Task: estimate the RPBE result for the (0001) Y$_{2}$Fe$_{9}$Al$_{8}$ surface in R$\bar{3}$m (remark: on the Al side of (0001), nearest to Fe, at a higher saddle than the lowest, with the bond at 1.15 Å).
Answer: transition-state energy for splitting N2 in RPBE -0.23 eV

Task: estimate the r2SCAN meta-GGA result for BiAsO$_{3}$ in P$\bar{1}$.
Answer: net magnetic moment 0.0 μB/atom

Task: estimate the r2SCAN meta-GGA result for the (114) surface of TaNb in P4/nmm.
Answer: work function 3.9 eV

Task: estimate the r2SCAN meta-GGA result for TbThPd in P4$_{2}$/mcm.
Answer: volume 26 Å³/atom

Task: estimate the r2SCAN meta-GGA result for cubic Bi2Ir in Pa-3.
Answer: formation energy 0.1 eV/atom

Q: What does r2SCAN meta-GGA give for Ca$_{15}$OsO$_{16}$ in Im$\bar{3}$m?
A: The formation energy is -3.0 eV/atom.

Task: estimate the r2SCAN+rVV10 result for Ra$_{2}$Ba$_{2}$O(O$_{2}$)$_{3}$ in C2/m.
Answer: formation energy -2.2 eV/atom

Q: What does r2SCAN+rVV10 give for In27Bi25O in P1?
A: The bulk modulus is 34 GPa.

Task: estimate the r2SCAN meta-GGA result for the (1 1 0) La$_{7}$YAl$_{8}$O$_{24}$ surface in Pm$\bar{3}$m (remark: perhaps lowered by a distortion).
Answer: surface energy 2.0 J/m2

Task: estimate the r2SCAN meta-GGA result for Pt2GaGe3 in Pn-3m.
Answer: volume 18 Å³/atom

Task: estimate the r2SCAN meta-GGA result for Mg2NiIr2Si in Cmcm.
Answer: volume 14 Å³/atom

Q: What does RPA, on RPBE's structures give for the (1 1 1) NiPtSi surface in P4/nmm (sites: 1)?
A: The adsorption energy of H in the RPA is -0.27 eV.